According to GGA-PBEsol, Pt_2 on tetragonal W2N (β-Mo2N type), clean (001) surface (remark: the surface is metastable, as it has a lower form; the same calculation in r2SCAN+rVV10 missed its lab check; reactions weren't searched for, so a lower one may exist) has an energy of a form that breaks surface bonds, relative to the lowest intact form of -1.39 eV.
According to r²SCAN with spin–orbit coupling + Boltzmann transport with a constant mean free path, Ni2Sb2Sr [I4/mmm, No. 139] (after r2SCAN structural relaxation) (remark: not checked against measurements) has a transverse orbital magnetoresistance Δρ/ρ (averaged over three axes, with field times mean free path at 100 T nm) of 0.65 %, a transverse orbital magnetoresistance Δρ/ρ (averaged over three axes, with field times mean free path at 1000 T nm) of 24 %, a longitudinal orbital magnetoresistance Δρ/ρ (averaged over three axes, with field times mean free path at 100 T nm) of 0.15 % and a longitudinal orbital magnetoresistance Δρ/ρ (averaged over three axes, with field times mean free path at 1000 T nm) of 6.1 %.
According to r²SCAN+rVV10//rev-vdW-DF2, H* + TaF2* → HF* + TaF* on Al-terminated Al3Ta(110) (remark: this method puts whole depositions too far uphill) has a reaction energy (each species adsorbed separately) of 1.63 eV.
At the r²SCAN level, a complex of a H interstitial and an As-on-Si substitution (H_{i}–As_{Si}) in α-quartz O2Si [P3221, No. 154] (total magnetization (μB): 1 for q = -1, 0 for q = -2, metastable minimum for q = -1) (remark: one charge is never the lowest (negative U); the pair isn't bound at some charges) shows a mass-weighted displacement ΔQ between the charge states (-1/-2) of 4.40 amu^½ Å and a largest displacement of an atom between the charge states (-1/-2) of 0.54 Å.
At the r²SCAN+rVV10 on rescaled r²SCAN geometries level, C trapped at a vacancy of Ti in TiSi2 [Fddd] (remark: not checked against measurements) shows a log10 of the vacancies per host atom needed to trap half of the C (100 °C) of -8.9, a log10 of the vacancies per host atom needed to trap half of the C (400 °C) of -5.2 and a log10 of the vacancies per host atom needed to trap half of the C (800 °C) of -3.5.
According to r²SCAN+rVV10, the reaction Si-C + H2O → Si-OH + H-C of one molecule with one Si-C bond in organosilicate glass (SiCOH) with CH2 as a quarter of its bridges (modelled as Si32C16O48H32) (at one 1.87 Å bond picked for a low product, with the attacked Si bonded to 2 O and 2 C, and the leaving C to 2 H and 2 Si at angles of 107°, 111° and 116° to the bond, in the product) (remark: the glass is a bond-switching model) has a Bader charge of the attacked Si of 3.15 e, a Bader charge of the leaving C of -0.80 e, a Bader charge of the molecule's O of -1.47 e and a Bader charge of the transferred H of 0.02 e.
According to r²SCAN, an O atom (neighbours Zn at 2.00 Å (which has 4 O), In at 2.08 Å (4 O), In at 2.17 Å (5 O), In at 2.31 Å (6 O); 2.79 Å from the defect) at an O vacancy (charge +1; the missing O was bonded to 3 In; nearest metals In at 1.9 Å, In at 2.1 Å, In at 2.2 Å, Zn at 3.5 Å and Zn at 3.6 Å) in a-InZnO (In:Zn = 2:1) (remark: a learned potential made the glass; the structure isn't a minimum in HSE06; it may ionize in a larger cell; this form is never the stable one in HSE06) has a net s spin on the atom (in its PAW sphere) of 0.006 electrons and a net p spin on the atom (in its PAW sphere) of 0.046 electrons.
At the harmonic transition-state theory on RPBE//rev-vdW-DF2 level, Mo(cyclo-CCHCHCHCHCH)(C6H6)* → Mo(C6H6)* + cyclo-CCHCHCHCHCH* on Mo(111) shows a log10 of the forward rate constant in s⁻¹ (200 °C) of 9.1, a log10 of the forward rate constant in s⁻¹ (300 °C) of 9.7, a log10 of the forward rate constant in s⁻¹ (400 °C) of 10.1 and a log10 of the backward rate constant in s⁻¹ (300 °C, per site at unit coverages) of 4.7.
At the ωB97M-V//r²SCAN+rVV10 level, SF6 on the (001) face of fluorinated monoclinic HfO2 with 7.6 bridging F/nm² (molecular adsorbate, areal density 0.95 nm⁻²) (remark: not checked against measurements; one of several forms of this termination; the surface is metastable, as it has a lower form) shows an adsorption energy (negative if bound) of -0.41 eV.
According to r²SCAN-D4//ωB97X-D3(BJ), the gas-phase dissociation GaH(OMe)2 → Ga(OMe)2 + H (remark: not checked against measurements) has a bond dissociation energy at 0 K of 3.23 eV.
According to DD-PBE0 on HSE06 geometries, a complex of a H interstitial and a Ti-on-Si substitution (H_{i}–Ti_{Si}) in β-N4Si3 (charge -2, spin 1/2, about Cs symmetry, nucleus: Si with 4 N at 1.63 to 1.76 Å, 3.02 Å from the atom with the most spin, mean of 2 alike) has a net spin on the atom (in its Voronoi cell) of 0.008 electrons.
According to RPBE//rev-vdW-DF2, the decomposition of adsorbed Al(acac)(CH3CH(CH2)CH3)2 to adsorbed Al(CH3CH(CH2)CH3)2 and adsorbed acetylacetonate on the Al/Ir-terminated (110) surface of IrAl (acac: acetylacetonate) (remark: an earlier saddle may be higher; no saddle, and the path may rise further; the reactant is unbound in this method, so this means little) has an energy of the proposed path's top above the adsorbed reactant of 0.90 eV.
At the r²SCAN ΔSCF on r²SCAN+rVV10 geometries level, a surface N atom (bonded to 3 Al, and to Si of the adsorbate; 0.2 Å above the adsorbate-free surface's top heavy atom) beside reacted SiMe4 (split into C3H9Si (on Al and N) and CH3 (on Al)) on bare AlN(10-10) (coverage 1.08 per nm²) (remark: its lab check passed, but had no case like this; other products may be lower) shows a core-level N 1s binding energy (from the vacuum level of the adsorbate-free surface, calibrated to one measured line) of 401.94 eV, a core-level N 1s binding-energy shift (relative to the substrate's own line) of 0.83 eV, an initial-state part of the N 1s shift (relative to the substrate's own line) of 0.66 eV and a final-state (screening) part of the N 1s shift (relative to the substrate's own line) of 0.17 eV.
At the LAK ΔSCF on r²SCAN geometries level, an O atom (neighbours Ga at 1.79 Å (which has 4 O), Ga at 1.80 Å (4 O); 2.88 Å from the defect) at an O vacancy holding one H (charge -1; as H on metal; the missing O was bonded to 1 In, 1 Ga and 1 Zn; nearest metals Zn at 2.0 Å, In at 2.1 Å, Ga at 2.2 Å, Ga at 2.6 Å and Ga at 2.9 Å) in amorphous InGaZnO4 (remark: not checked against measurements; a learned potential made the glass; it may ionize in a larger cell; metals trap two of the electrons, and in HSE06 such forms are almost never as stable as charge +1; without the cell's charged background, about 0.2 eV higher per unit of positive charge) shows a core-level O 1s binding-energy shift (relative to its element's mean in the defect-free film) of -0.44 eV.
At the PBEsol + Boltzmann transport with a constant mean free path level, ZrCu2Zn [Fm-3m] (r2SCAN structure) (remark: the same calculation in r2SCAN missed its lab check) shows an ordinary weak-field Hall coefficient at 295 K (negative if electron-like) of 3.38 ×10⁻¹⁰ m³/C.
According to r²SCAN, a Si-on-P substitution (Si_{P}) in zinc-blende InP (most stable configuration of each charge state) has a relaxation volume (charge 0) of 4.5 Å³, a slope of the formation energy with tensile biaxial strain in the (001) plane (charge 0) of -18 meV/%, a slope of the formation energy with tensile strain under uniaxial stress along [110] (charge 0, minimum over orientations) of -27 meV/% and a slope of the formation energy with tensile strain under uniaxial stress along [110] (charge 0, maximum over orientations) of 10 meV/%.
According to r²SCAN+rVV10, the ligand transfer F* + SiCl4 → Cl* + SiFCl3, which hands Cl to a top Al atom (originally bonded to 6 F; already with 1 Cl in place of as many F) on six-coordinate site of α-AlF3(01-12) (periodic surface cell, 1.92 nm² in area) has a Cl-Al distance at the transition state (a bond that the reaction forms) of 2.61 Å, a Si-F distance at the transition state (a bond that the reaction forms) of 1.69 Å, a Si-Cl distance at the transition state (a bond that the reaction breaks) of 2.56 Å, a F-Al distance at the transition state (a bond that the reaction breaks) of 1.91 Å and a lower bound on the transition state's imaginary frequency of 159 cm-1.
At the transition-state theory on optB88-vdW//r²SCAN+rVV10 level, the reaction [C5H4N]* + HfCp2Me2 → Me* + [C5H4N]Hf(C5H5)2Me* (HfCp2Me2 = bis(cyclopentadienyl)dimethylhafnium) at a full inhibitor layer of pyridine (bound by pyridine → C5H4N* + ½ H2; 4.7 per nm²) on clean W(110) surface (1.48 nm² slab cell, gas phase at 10 Pa) (remark: not checked against measurements; a higher saddle may lie on the way; from a constrained structure, not a true saddle; the product can fall back, so it assumes a further step that takes 1 s; with estimated vibrations) shows a log10 of the net rate per site in s⁻¹, ignoring competing reactions (150 °C) of -34.8, a log10 of the net rate per site in s⁻¹, ignoring competing reactions (250 °C) of -31.3 and a log10 of the net rate per site in s⁻¹, ignoring competing reactions (350 °C) of -28.9.
At the RPBE//r²SCAN+rVV10 level, the removal of one surface atom as AlI(g) on I-covered Al(111) at a coverage of 1.2 I atoms/nm², starting from the clean surface (periodic surface cell, 0.83 nm² in area) (remark: not checked against measurements; an upper bound) shows a removal energy (at the easiest site found, with any ligands taken from the surface) of 1.98 eV.
According to HSE, vacant O site near the boundary between non-crystalline Al2O3 and non-crystalline In3GaZn2O8 (2.2 Å into the amorphous Al2O3 from interface 1, total charge +1, reaction: H in the O vacancy → the vacancy + H on a nearby anion) (remark: one path at one site in one model; an end point may not be fully relaxed; more than one step, with one saddle converged; the products have a lower arrangement; not checked against measurements) has a reverse barrier of 2.51 eV.
According to r²SCAN on r²SCAN+rVV10 geometries, a freestanding (110)-oriented tetragonal ZrO2 (P42/nmc) thin film with a thickness of 6 cation layers (indexing cell 3.6 Å × 3.6 Å × 5.2 Å, NH3 uptake of 1 per 26 Å² per side) (remark: not checked against measurements) has an energy of the crystal that it was cut from relative to the bulk monoclinic (P21/c) phase of 79.8 meV per cation.
At the LDA level, wurtzite Al0.67Sc0.33N with Ga on 8.33% of the cation sites ((0001) film at -3% biaxial strain, one quasi-random Al28Sc16Ga4N48 cell, single domain) (remark: the same calculation in r2SCAN+rVV10 missed its lab check) shows a piezoelectric constant d33,f of a clamped film (along its normal) of 5.61 pm/V.
According to a collision-limit estimate on PBE0-D3(BJ), the gas-phase reaction WCl2(NMe2)4 → WCl(NMe2)4 + Cl (remark: not checked against measurements; the functionals disagree widely) has a log10 of an upper bound on the high-pressure rate constant in s⁻¹ (200 °C) of -14.7, a log10 of an upper bound on the high-pressure rate constant in s⁻¹ (300 °C) of -9.1 and a log10 of an upper bound on the high-pressure rate constant in s⁻¹ (400 °C) of -5.3.
At the PBEsol on rescaled r²SCAN geometries level, a self-supporting film (orientation (111), thickness 0.51 nm) of CoSi2 [Fm-3m, No. 225] (5-layer slab, Si-terminated on both sides, outermost Si–Si interlayer spacing 1.53 Å before relaxation, transport along [1-21] at 300 K) (remark: not checked against measurements) shows a ballistic conductance per width (Fermi level shifted by -0.2 eV) of 7.23 G₀/nm, a ballistic conductance per width (Fermi level shifted by -0.1 eV) of 6.52 G₀/nm, a ballistic conductance per width (Fermi level shifted by +0.1 eV) of 6.11 G₀/nm and a ballistic conductance per width (Fermi level shifted by +0.2 eV) of 5.81 G₀/nm.
At the harmonic transition-state theory on optB88-vdW//rev-vdW-DF2 level, the reaction CH2C(CH2)OH* → CH2C(CH)OH* + H* on Ir(111) (remark: the same calculation in rev-vdW-DF2 missed its lab check on barriers) shows a log10 of the forward rate constant in s⁻¹ (200 °C) of 6.5, a log10 of the forward rate constant in s⁻¹ (300 °C) of 7.6, a log10 of the forward rate constant in s⁻¹ (400 °C) of 8.4 and a log10 of the backward rate constant in s⁻¹ (300 °C, per site at unit coverages) of 6.9.
At the r²SCAN with spin–orbit coupling level, rock-salt AsY (after r2SCAN structural relaxation) shows a mean Fermi velocity of 6.20 ×10⁵ m/s.
According to PBE0-D3(BJ)//ωB97X-D3(BJ), gaseous GaH2Et (name: ethyldihydridogallium) (remark: not checked against measurements) has an adiabatic ionization energy of 8.62 eV, an adiabatic electron affinity of 0.19 eV and an anion vertical detachment energy of 0.82 eV.
According to scalar-relativistic PBE0, a neutral Br atom interacting with a neutral Hg atom in vacuum (pair energy minus the sum of the isolated-atom energies, lowest state found) (remark: not checked against measurements) has an interaction energy (1.4 Å apart) of 40.38 eV, an interaction energy (1.5 Å apart) of 26.09 eV, an interaction energy (1.6 Å apart) of 16.61 eV, an interaction energy (1.8 Å apart) of 6.118 eV, an interaction energy (2 Å apart) of 1.570 eV and an interaction energy (2.2 Å apart) of -0.266 eV.
At the r²SCAN with spin–orbit coupling level, full-Heusler Ga2IrLi (after r2SCAN structural relaxation) shows a ballistic conductance per area (across the (001) plane) of 0.860 ×10¹⁵ S/m², a ballistic conductance per area (across the (110) plane) of 0.859 ×10¹⁵ S/m² and a ballistic conductance per area (across the (111) plane) of 0.871 ×10¹⁵ S/m².
According to GGA-PBEsol, Ca-substituted perovskite SrHfO3 (6 Ca on Sr sites per 8 formula units) (single SQS, zero stress, space group P21/m) (remark: not checked against measurements) has a lowest zone-center optical phonon (40-atom cell, no LO-TO splitting) of 58 cm-1 and a highest zone-center optical phonon (40-atom cell, no LO-TO splitting) of 795 cm-1.
At the r²SCAN level, an O atom (bonded to 4 In; 2.88 Å from the defect) at an O vacancy holding one H (charge +1; as H on metal; the missing O was bonded to 3 In and 1 Zn; nearest metals Zn at 1.9 Å, In at 2.1 Å, In at 2.2 Å, In at 2.4 Å and In at 3.6 Å) in a-In–Ga–Zn–O with cation ratio In:Ga:Zn = 4:1:1 (remark: such values missed their lab check; a learned potential made the glass) shows a quadrupole coupling C_Q of ¹⁷O of 1.35 MHz and a field-gradient asymmetry η of 0.61.
According to harmonic transition-state theory on optB88-vdW//rev-vdW-DF2, the surface reaction SiHN(C(CH3)(NCH3))(CH3)(ads) → SiN(C(CH3)(NCH3))(CH3)(ads) + H(ads) on NiSi2(111) with Si termination (remark: the same calculation in rev-vdW-DF2 missed its lab check on barriers) has a log10 of the forward rate constant in s⁻¹ (200 °C) of 8.1, a log10 of the forward rate constant in s⁻¹ (300 °C) of 8.9, a log10 of the forward rate constant in s⁻¹ (400 °C) of 9.5 and a log10 of the backward rate constant in s⁻¹ (300 °C, per site at unit coverages) of 9.7.